r2SCAN+rVV10 run on Ru(0001) (clean surface), reaction Ru(C6H6)(chd) → Ru(chd)* + C6H6* (Ru(C6H6)(chd) = (benzene)(1,3-cyclohexadiene)ruthenium) at a full inhibitor layer of (dimethylamino)trimethylsilane (bound by SiMe3(NMe2) → SiC5H14N* + ½ H2; 1.9 per nm²), surface cell area 1.57 nm² (remark: not checked against measurements; from a constrained structure, not a true saddle; the inhibitors move aside, over an unknown barrier; the top may be a constrained point on the way into the layer) finished: transition-state energy (relative to the separated reactants) = 0.03 eV, shift of the transition-state energy by the inhibitor (inhibited less uninhibited surface, each at its best site) = 3.13 eV
rev-vdW-DF2//r2SCAN+rVV10 run on W(110) (clean surface), reaction HfI4 → HfI3* + I* at a full inhibitor layer of butanethiol (bound by BuSH → C4H9* + S* + ½ H2; 2.7 per nm²), less one molecule per cell,, surface cell area 1.48 nm² (remark: not checked against measurements; from a constrained structure, not a true saddle; the inhibitors move aside, over an unknown barrier) finished: transition-state energy (relative to the separated reactants) = -3.24 eV, activation barrier (from the adsorbed state) = 0.05 eV, shift of the transition-state energy by the inhibitor (inhibited less uninhibited surface, each at its best site) = 1.46 eV
optB88-vdW//r2SCAN+rVV10 run on Cu(111) (clean surface), reaction RuO4 → RuO3* + O* at a full inhibitor layer of methanethiol (bound by MeSH → CH3S* + ½ H2; 6.1 per nm²), less one molecule per cell,, surface cell area 1.48 nm² (remark: not checked against measurements; an unconfirmed saddle; the inhibitors move aside, over an unknown barrier) finished: transition-state energy (relative to the separated reactants) = -1.46 eV, activation barrier (from the adsorbed state) = 0.93 eV, shift of the transition-state energy by the inhibitor (inhibited less uninhibited surface, each at its best site) = 0.44 eV
rev-vdW-DF2 on r2SCAN+rVV10 geometries run on amorphous Si₃₀B₈O₇₂ (borosilicate glass, 4 B : 15 Si), reaction B-O + H2O → B-OH + H-O of one molecule with one B-O bond, minimum over the sampled bonds of this type (remark: barely checked against measurements; the glass is a bond-switching model; probably about 0.2 eV too low, to judge by coupled cluster on molecules) finished: transition-state energy (relative to the free gas and the empty glass) = 0.30 eV
ωB97M-V//r2SCAN+rVV10 run on a-SiO₂ with an OH site density of 4.1 sites/nm², reaction O-H* + AlMe2(OiPr) → O-AlMe2* + iPrOH (AlMe2(OiPr) = isopropoxodimethylaluminium) at a full inhibitor layer of (dimethylamino)trimethylsilane (bound by SiMe3(NMe2) + H* → SiC3H9* + C2H7N; 2.8 per nm²), less one molecule per cell,, surface cell area 1.45 nm² (remark: not checked against measurements; from a constrained structure, not a true saddle; one patch of a glass that a learned potential made; the slab has a lower form; the true top may be higher) finished: transition-state energy (relative to the separated reactants) = -0.86 eV, activation barrier (from the adsorbed state) = 0.29 eV
rev-vdW-DF2//r2SCAN+rVV10 run on amorphous HfO2 with 6.7 OH per nm², reaction O-H* + Hf(NMe2)4 → O-Hf(NMe2)3* + HNMe2 (Hf(NMe2)4 = tetrakis(dimethylamido)hafnium) at a full inhibitor layer of methanesulfonic acid (bound by MeSO3H + OH* → CH3SO3* + H2O; 4.2 per nm²), less one molecule per cell,, 1.19 nm² cell (remark: not checked against measurements; an unconfirmed saddle; one patch of a glass that a learned potential made; the reference layer relaxed to a lower form) finished: transition-state energy (relative to the separated reactants) = -0.32 eV, activation barrier (from the adsorbed state) = 0.41 eV, shift of the transition-state energy by the inhibitor (inhibited less uninhibited surface, each at its best site) = 1.35 eV
rev-vdW-DF2//r2SCAN+rVV10 run on amorphous Si3N4 with 4.3 NH2 and 4.3 NH per nm², reaction Mo(CO)6 → Mo(CO)5* + CO at a full inhibitor layer of benzenethiol (bound by PhSH + NH2* → C6H5S* + NH3; 3.4 per nm²), less one molecule per cell,, 1.16 nm² cell (remark: not checked against measurements; an unconfirmed saddle; its edge-sharing tetrahedra may be unusually reactive; one patch of a glass that a learned potential made; the slab has a lower form) finished: transition-state energy (relative to the separated reactants) = 1.03 eV, activation barrier (from the adsorbed state) = 1.43 eV, shift of the transition-state energy by the inhibitor (inhibited less uninhibited surface, each at its best site) = 0.37 eV
r2SCAN on r2SCAN+rVV10 geometries run on Hf₂Si₂O₅N₂ (amorphous), reaction Si-O + H2O → Si-OH + H-O of one molecule with one Si-O bond, one typical bond, r = 1.59 Å, θ(Si–O–Si) = 171°, nearest neighbors of attacked Si: 3 O and 1 N, of leaving O: 2 Si (remark: barely checked against measurements; a learned potential made the glass; other bonds change too; probably about 0.2 eV too low, to judge by coupled cluster on molecules; the search is unsure in glasses with a metal; the highest of 2 saddles; the attacked bond doesn't fully break; a higher saddle may lie on the way) finished: transition-state energy (relative to the free gas and the empty glass) = 1.26 eV
r2SCAN+rVV10 run on clean TiN (100) facet, reaction RuCp2 → C10H9Ru* + H* (by C-H scission, on the surface's metal atoms; RuCp2 = bis(cyclopentadienyl)ruthenium) at a full inhibitor layer of bis(dimethylamino)dimethylsilane (bound by SiMe2(NMe2)2 → SiC4H12N* + C2H6N*; 1.1 per nm²), less one molecule per cell,, surface cell area 1.78 nm² (remark: not checked against measurements; an unconfirmed saddle) finished: transition-state energy (relative to the separated reactants) = 0.14 eV, activation barrier (from the adsorbed state) = 0.99 eV, shift of the transition-state energy by the inhibitor (inhibited less uninhibited surface, each at its best site) = -0.60 eV
r2SCAN+rVV10 run on Mo(110) (clean surface), reaction Ru(tmm)(CO)3 → Ru(tmm)(CO)3* (between the inhibitors; Ru(tmm)(CO)3 = tricarbonyl(trimethylenemethane)ruthenium) at a full inhibitor layer of bis(dimethylamino)dimethylsilane (bound by SiMe2(NMe2)2 → SiC6H17N2* + ½ H2; 2.0 per nm²), surface cell area 1.54 nm² (remark: not checked against measurements; the inhibitors move aside, over an unknown barrier; the top may be a constrained point on the way into the layer) finished: transition-state energy (relative to the separated reactants) = -0.14 eV, activation barrier (from the adsorbed state) = 0.34 eV
optB88-vdW//r2SCAN+rVV10 run on Pt(111) (clean surface), reaction HfCl4 → HfCl3* + Cl* at a full inhibitor layer of bis(dimethylamino)dimethylsilane (bound by SiMe2(NMe2)2 → SiC6H17N2* + ½ H2; 1.2 per nm²), less one molecule per cell,, surface cell area 1.67 nm² (remark: not checked against measurements; an unconfirmed saddle) finished: transition-state energy (relative to the separated reactants) = -1.74 eV, activation barrier (from the adsorbed state) = 0.35 eV, shift of the transition-state energy by the inhibitor (inhibited less uninhibited surface, each at its best site) = -0.51 eV
HSE06-D3(BJ)//r2SCAN+rVV10 run on a-Al₂O₃ with an OH site density of 7.2 sites/nm², reaction [C11H19O2]* + Mo(CO)6 → [C11H19O2]Mo(CO)5* + CO at a full inhibitor layer of 2,2,6,6-tetramethyl-3,5-heptanedione (enol) (bound by Hthd + OH* → C11H19O2* + H2O; 1.8 per nm²), less one molecule per cell,, surface cell area 1.11 nm² (remark: not checked against measurements; one patch of a glass that a learned potential made; the slab has a lower form) finished: transition-state energy (relative to the separated reactants) = 1.08 eV, activation barrier (from the adsorbed state) = 1.86 eV, reaction energy (from the separated reactants to the adsorbed products) = 0.52 eV, reaction energy (from the separated reactants to the separated products) = 0.73 eV